rhombohedral EuOHBr (R3m, rhombohedral)
functional: r2SCAN+rVV10
formation energy from the elements: -2.2 eV/atom

rhombohedral Sn₂Ru₅Mg₂Sb (R-3m, rhombohedral)
functional: DFT (r2SCAN)
formation energy from the elements: -0.2 eV/atom